TiHfC2 in #166 by r2SCAN+rVV10 -> DOS near EF (about ±0.4 eV) 0.138 states/eV per atom